DFT results

According to GGA-PBEsol, the (001) facet of orthorhombic nickel monogermanide (Pnma) (5.7 Å film) has an E_vac − EF of 4.38 eV.

At the rVV10 level, a two-dimensional crystal of HfSbS4 (C2/m) (2 layers) shows an E_vac − EF of 6.21 eV.

According to r2SCAN meta-GGA, the (010) surface of Zr4Co (Ibam) (6.3 Å film) has an E_vac − EF of 3.58 eV.

According to r2SCAN meta-GGA, the (010) facet of NiPt2Y3 (P2_1/m) (8.7 Å film) has an E_vac − EF of 3.48 eV.